r2SCAN molecular dynamics predicts that one impact of a neutral 25 eV H atom on freestanding 1L h-BN (incident along the normal, on a line that passes 0.71 Å from B at the top and 0.73 Å from N at the top, slab at 0 K) (remark: not checked against measurements; one trajectory, not a mean) has a substrate broken-bond count (final state) of 0.00.
RPBE molecular dynamics gives one impact of a neutral 15 eV Ar atom on F/Si(100) at a coverage of 13.5 atoms/nm² (starting from the clean p(2×2) buckled-dimer surface) (incident along the normal, aimed at a point 0.1 Å from the highest atom, which is F, on a line that passes 0.10 Å from F 1.0 Å above the top and 1.01 Å from Si 0.2 Å below the top, slab at 0 K) (remark: not checked against measurements; one trajectory, not a mean) a number of the slab's original bonds that stay broken between surviving atoms after relaxing of 2 and a N_new, new bonds in the slab between remaining atoms after relaxing of 2.
r2SCAN molecular dynamics predicts that one impact of a neutral 25 eV Ar atom on tungsten (110) after deposition of 14.2 O per nm² onto the bare surface (normal incidence, aimed 0.1 Å from the highest W atom, on a line passing 1.59 Å from an O 1.2 Å above the top and 1.61 Å from an O 1.2 Å above the top, slab at 0 K) (remark: not checked against measurements; one trajectory, not a mean) has a substrate broken-bond count (final state) of 0.00.